Calculated properties

## clean stepped Si(001)-2×1 with rebonded SB steps, reaction Si3H8(g) → SiH(SiH3)2* + H* (dissociative adsorption) at the two atoms of the upper terrace's last dimer (bare Si and bare Si), lateral cell area of 4.73 nm²
transition-state theory on r2SCAN+rVV10 results
remark: this method missed its lab check on barriers; the steps were kept buckled, though a level form with spins is lower in some methods
log10 of the rate constant of crossing the barrier in s⁻¹ (from the adsorbed state, 800 °C): 10.2
log10 of the rate constant of crossing the barrier in s⁻¹ (from the adsorbed state, 1000 °C): 10.6